First-principles data

Within DFT (r2SCAN), neutral silver on the yttrium site in trigonal MgYAg (P31m) (27-atom cell, chemical potentials of the pure elements) is found to have a formation energy of 1.40 eV.
Within DFT-LDA, trigonal Ga₂AlP₃ (P3m1) is found to have a lattice constant a of 3.827 Å, a lattice constant c of 9.372 Å, a density of 3.622 g/cm³, a mean distance to the nearest neighbour of 2.341 Å and a shortest distance between two atoms of 2.335 Å.
The (112̄0) face of trigonal CaCd₂As₂ (P3̄m1) (film thickness 8.9 Å) was studied in DFT (PBE), where its ionization potential equals 4.26 eV.
Within PBE+D3(BJ), a nanosheet of monoclinic Mo₂SSe₃ (Cm) (1 layer thick) is found to have a cleavage energy of 0.54 J/m².
trigonal MgCdZn₄O₆ (P3) was studied in DFT-LDA (remark: doubtful: it includes the strain energy of another functional's geometry), where its energy of mixing from MgZn2O3 and CdZn2O3 in the P31m structure equals -6.182 meV/atom.
Within MACE-MPA-0 (machine-learned potential), LiAl5O8 (Pmna) is found to have a bulk modulus of 200 GPa.
GeSi5 (Imm2) was studied in DFT-LDA, where its theoretical smallest direct gap equals 0.986 eV.
Neutral gallium on the aluminum site (site 2 of 2) in trigonal GaAl₂Sb₃ (P3m1) (24-atom cell, chemical potentials of the pure elements) was studied in PET-OMat-S (machine-learned potential), where its formation energy equals 0.02 eV.